Within rev-vdW-DF2, the band of the bend of OH bonded to three La (the highest in wavenumber of 3 such; one mode per cell) at the reacting site before the step O-H* + MoO2Cl2 → O-MoO2Cl* + HCl on hydroxylated hexagonal La2O3(0001), with 10.0 OH per nm² (1.2 nm² cell) (remark: not checked against measurements; one of several forms of this termination) is found to have an IR intensity per cell with the field normal to the surface of 1.2 km/mol.